{"compound": "BaSnP", "space_group": "P4/nmm", "method": "r²SCAN+rVV10", "formation energy [eV/atom]": -0.9}
{"compound": "NaBa17Ca9O27", "space_group": "Cm", "method": "PBE0", "formation energy [eV/atom]": -2.6}
{"compound": "PbSnTe2", "space_group": "P4/mmm", "method": "r²SCAN+rVV10", "formation energy [eV/atom]": -0.4}
{"compound": "Y3SnTe2", "space_group": "C2/c", "method": "r2SCAN", "formation energy [eV/atom]": -1.4}
{"compound": "orthorhombic RuB2", "method": "r2SCAN", "formation energy [eV/atom]": -0.3}
{"compound": "InOBr", "space_group": "Pmmn", "method": "r²SCAN+rVV10", "formation energy [eV/atom]": -1.5}
{"compound": "NdBiAl2O6", "space_group": "Imm2", "method": "HSE06", "formation energy [eV/atom]": -2.7}
{"compound": "Sr3In2P4", "space_group": "Pnnm", "method": "r²SCAN+rVV10", "formation energy [eV/atom]": -1.0}
{"compound": "Ti4SiC2", "space_group": "Cmcm", "method": "r²SCAN+rVV10", "formation energy [eV/atom]": -0.9}
{"compound": "CaRhBi", "space_group": "Pnma", "method": "r²SCAN+rVV10", "formation energy [eV/atom]": -0.6}
{"compound": "AgCrSe2", "space_group": "R3m", "method": "r2SCAN", "formation energy [eV/atom]": -0.6}
{"compound": "Ta4GaC3", "space_group": "P63/mmc", "method": "PBEsol", "formation energy [eV/atom]": -0.7}
{"compound": "KV3O7", "space_group": "Pmmn", "method": "r2SCAN", "formation energy [eV/atom]": -2.6}
{"compound": "Ti2MnOs", "space_group": "Fm-3m", "method": "r2SCAN", "formation energy [eV/atom]": -0.5}
{"compound": "Bi7InV24O72", "space_group": "C2", "method": "r2SCAN", "formation energy [eV/atom]": -2.3}
{"compound": "SrGeSe2", "space_group": "P2_1/c", "method": "r²SCAN+rVV10", "formation energy [eV/atom]": -1.3}
{"compound": "CdGaON", "space_group": "Pca2_1", "method": "r2SCAN", "formation energy [eV/atom]": -0.9}
{"compound": "alpha-Sn2P2O7", "method": "HSE06", "formation energy [eV/atom]": -2.0}
{"compound": "A15 Ti3Ir", "method": "r2SCAN", "formation energy [eV/atom]": -0.6}
{"compound": "Sr4CoIr3O12", "space_group": "P-1", "method": "r2SCAN", "formation energy [eV/atom]": -1.9}
{"compound": "Nb4NiBi2", "space_group": "I4/mcm", "method": "r2SCAN", "formation energy [eV/atom]": -0.1}
{"compound": "Mg2SeS", "space_group": "P3m1", "method": "r²SCAN+rVV10", "formation energy [eV/atom]": -1.5}
{"compound": "Sc6Ru7Al16", "space_group": "Fm-3m", "method": "r²SCAN+rVV10", "formation energy [eV/atom]": -0.7}
{"compound": "Zn2Si2AsP3", "space_group": "C2", "method": "r2SCAN", "formation energy [eV/atom]": -0.4}